Simulation summary

HSE06 on r2SCAN+rVV10 geometries predicts that a 5-layer stack of BN in Ab Bc Ab Ca Ac stacking (sites lettered from the bottom, anions in capitals) (remark: not checked against measurements) has a conduction band minimum relative to the vacuum above (at M) of -1.119 eV, a share of the conduction band minimum on layer 1 from the bottom of 7 %, a share of the conduction band minimum on layer 2 from the bottom of 44 %, a share of the conduction band minimum on layer 3 from the bottom of 28 %, a share of the conduction band minimum on layer 4 from the bottom of 16 % and a share of the conduction band minimum on layer 5 from the bottom of 4 %.
r2SCAN+rVV10 predicts that few-layer WS2 (5 layers, AbA BaB AcA BaB AbA stacking order) (sites lettered from the bottom, anions in capitals) (remark: not checked against measurements) has a conduction band minimum relative to the vacuum above (at 0.53 of the way from Γ to K) of -4.059 eV, a share of the conduction band minimum on layer 1 from the bottom of 12 %, a share of the conduction band minimum on layer 2 from the bottom of 26 %, a share of the conduction band minimum on layer 3 from the bottom of 22 %, a share of the conduction band minimum on layer 4 from the bottom of 26 % and a share of the conduction band minimum on layer 5 from the bottom of 12 %.